Computed values

Formula; Symmetry; Case; Functional; Carbon-13 contact hyperfine coupling [MHz]; ¹³C anisotropic hyperfine parameter b (A∥ = a + 2b) [MHz]; Spin-up minus spin-down electron count in the atom's Voronoi cell [electrons]; Site-projected net spin of s character (PAW sphere) [electrons]; Np↑ − Np↓ in the atom's PAW sphere [electrons]
4H-SiC; P63mc; Be on Si's site next to interstitial F, 4H polytype, charge 0, spin 1/2, on the hexagonal site of Si, about Cs symmetry, nucleus: C with 4 Si at 1.88 to 1.89 Å, 2.87 Å from the atom with the most spin, mean of 2 alike; DFT-HSE06; 12.5; 4.11; 0.035; 0.002; 0.021